Computed values

| crystal | system | theory | remark | ground-state spin multiplicity |
|---|---|---|---|---|
| gaseous Ru(Me-amd)2(NH2)2(CO) | Me-amd: N,N'-dimethylacetamidinate | ωB97M-V//ωB97X-D3(BJ) | a species has a lower, rearranged form | 1 |
| gaseous W(NHSi(OSiH3)3)Cl4 | - | ωB97M-V//ωB97X-D3(BJ) | - | 2 |
| gaseous FeCpMe(CO)2⁺ | cation of: dicarbonyl(cyclopentadienyl)(methyl)iron | ωB97M-V//ωB97X-D3(BJ) | - | 2 |
| gaseous Rh(NH2)F5 | - | ωB97M-V//ωB97X-D3(BJ) | spin-contaminated | 2 |